Ni4Zn, (110)-cut slab, ~12 Å thick ({210} of the parent cubic lattice) by PBEsol+DMFT → maximum dynamically screened moment of a d shell in the paramagnetic state 0.543 μ_B, maximum equal-time d-shell moment 1.004 μ_B, QP mass enhancement 2.302
Ti2Ni in Fd-3m, cubic, substitutional In impurity at the Ti site (In_Ti) (6-fold site), sublattice concentration 1/16 by PBEsol+DMFT → maximum dynamically screened moment of a d shell in the paramagnetic state 0.266 μ_B, maximum equal-time d-shell moment 1.675 μ_B
VIrGa in P-62m, hexagonal by PBEsol+DMFT → maximum dynamically screened moment of a d shell in the paramagnetic state 0.325 μ_B, maximum equal-time d-shell moment 1.904 μ_B, QP mass enhancement 1.292
LaRuCo2 in R3m, rhombohedral by PBEsol+DMFT → maximum dynamically screened moment of a d shell in the paramagnetic state 0.728 μ_B, maximum equal-time d-shell moment 1.611 μ_B
FePS in P21/c, monoclinic, substitutional Si impurity at the P site (Si_P), dopant: Si, 25% by PBEsol+DMFT → maximum dynamically screened moment of a d shell in the paramagnetic state 0.580 μ_B, maximum equal-time d-shell moment 1.770 μ_B
HfFe5 in F-43m, Zr substituting for Hf, 1 in 4 by PBEsol+DMFT → maximum dynamically screened moment of a d shell in the paramagnetic state 2.338 μ_B, maximum equal-time d-shell moment 2.658 μ_B
CrPt5 in P4/mmm, tetragonal by PBEsol+DMFT → maximum dynamically screened moment of a d shell in the paramagnetic state 1.222 μ_B, maximum equal-time d-shell moment 2.406 μ_B, QP mass enhancement 1.416
Zr2NbVN4 in P1 by PBEsol+DMFT → maximum dynamically screened moment of a d shell in the paramagnetic state 0.477 μ_B, maximum equal-time d-shell moment 1.794 μ_B, QP mass enhancement 1.475
Mn2Ru2Rh2SiGe in P-4m2, tetragonal by PBEsol+DMFT → maximum dynamically screened moment of a d shell in the paramagnetic state 3.699 μ_B, maximum equal-time d-shell moment 3.838 μ_B
CoTeS2 in R-3m, rhombohedral, neutral vacant Co site (Va_Co), 28-atom simulation cell by PBEsol+DMFT → maximum dynamically screened moment of a d shell in the paramagnetic state 0.057 μ_B, maximum equal-time d-shell moment 1.298 μ_B
K3MnH5 in I4/mcm, neutral H vacancy (1-fold site), 36-atom cell by PBEsol+DMFT (remark: not the ground state) → maximum dynamically screened moment of a d shell in the paramagnetic state 4.738 μ_B, maximum equal-time d-shell moment 4.767 μ_B
Ti2Pt2InSb in I-42d, tetragonal by PBEsol+DMFT → maximum dynamically screened moment of a d shell in the paramagnetic state 0.000 μ_B, maximum equal-time d-shell moment 1.600 μ_B
VTeSe4 in C2/m, sheet, 2 layers by PBEsol+DMFT → maximum dynamically screened moment of a d shell in the paramagnetic state 1.431 μ_B, maximum equal-time d-shell moment 2.182 μ_B, QP mass enhancement 2.612
MnSi2 in I4/mmm by PBEsol+DMFT → maximum dynamically screened moment of a d shell in the paramagnetic state 0.813 μ_B, maximum equal-time d-shell moment 1.931 μ_B, QP mass enhancement 2.781
NbMnIrAl in F-43m, (110) surface, 6.4 Å film by PBEsol+DMFT → maximum dynamically screened moment of a d shell in the paramagnetic state 3.143 μ_B, maximum equal-time d-shell moment 3.387 μ_B
TiNbPt6 in P4/mmm, tetragonal by PBEsol+DMFT → maximum dynamically screened moment of a d shell in the paramagnetic state 0.286 μ_B, maximum equal-time d-shell moment 1.721 μ_B, QP mass enhancement 1.163